DFT results

With r2SCAN, we obtain for Ca8Y (I4/mmm) a mass density of 1.81 g/cc, an energy relative to competing phases of 55 meV/atom, a cohesion energy of 2.26 eV per atom and a Fermi-level density of states of 1.08 per eV per atom. Calculations on Ni4(PO4)3 (I-42d) with r2SCAN+U+rVV10 yield a mass density of 4.50 g/cc, an energy relative to competing phases of 38 meV/atom and a Fermi-level density of states of 0.36 per eV per atom. Calculations on Mn9Fe4Ga11 (Cmmm) with r2SCAN yield a mass density of 7.35 g/cc, an energy relative to competing phases of 91 meV/atom, a cohesion energy of 3.41 eV per atom and a Fermi-level density of states of 0.53 per eV per atom. With r2SCAN, we obtain for Li2SO4·H2O (P2_1) a mass density of 2.08 g/cc, an energy relative to competing phases of -2 meV/atom and a cohesion energy of 4.24 eV per atom. In the lab, it shows a density of 2.06 g/cm³ (given as specific gravity). Calculations on inverse perovskite Ca3TlN with r2SCAN yield a mass density of 4.73 g/cc, an energy relative to competing phases of 27 meV/atom, a cohesion energy of 3.39 eV per atom and a Fermi-level density of states of 0.55 per eV per atom. Calculations on Rb2SrCl4 (Pbam) with r2SCAN yield a mass density of 2.75 g/cc, an energy relative to competing phases of 5 meV/atom and a cohesion energy of 3.71 eV per atom. With r2SCAN, we obtain for cubic Ca3PCl3 a mass density of 2.33 g/cc, an energy relative to competing phases of -26 meV/atom and a cohesion energy of 4.25 eV per atom. With r2SCAN, we obtain for Hg2BeTe3 (Cmc2_1) a mass density of 7.22 g/cc, an energy relative to competing phases of 18 meV/atom and a cohesion energy of 2.19 eV per atom. With r2SCAN, we obtain for NbP (niobium monophosphide) (I4_1md) a mass density of 6.44 g/cc, a cohesion energy of 6.02 eV per atom and a Fermi-level density of states of 0.054 per eV per atom. Measurements on it find a density of 6.54 g/cm³ (β, X-ray). With r2SCAN, we obtain for RuIn2 (Fddd) a mass density of 10.00 g/cc, an energy relative to competing phases of 187 meV/atom, a cohesion energy of 3.72 eV per atom and a Fermi-level density of states of 0.05 per eV per atom. With r2SCAN, we obtain for Ni2ZnSi2 (P-3m1) a mass density of 6.36 g/cc, an energy relative to competing phases of 19 meV/atom and a Fermi-level density of states of 0.22 per eV per atom. Calculations on Hg3Bi4Sb2 (P-1) with r2SCAN+rVV10 yield a mass density of 10.08 g/cc, an energy relative to competing phases of 55 meV/atom, a cohesion energy of 1.93 eV per atom and a Fermi-level density of states of 0.28 per eV per atom. Calculations on Ti8C5 (R-3m) with r2SCAN yield a mass density of 4.58 g/cc, an energy relative to competing phases of 21 meV/atom, a cohesion energy of 6.65 eV per atom and a Fermi-level density of states of 0.34 per eV per atom. Calculations on RbAg2I3 (Cmcm) with r2SCAN+rVV10 yield a mass density of 5.00 g/cc, an energy relative to competing phases of 12 meV/atom and a cohesion energy of 2.67 eV per atom. Calculations on KTeF5 (potassium pentafluorotellurate(IV)) (Pbcm) with r2SCAN yield a mass density of 3.58 g/cc, an energy relative to competing phases of -42 meV/atom and a cohesion energy of 3.65 eV per atom. In experiments on KTeF5 (Pbcm), the density is 3.57 g/cm³ (single crystal, X-ray density). With r2SCAN+rVV10, we obtain for Ba3As2P (P-62m) a mass density of 4.72 g/cc, an energy relative to competing phases of 9 meV/atom and a cohesion energy of 4.01 eV per atom.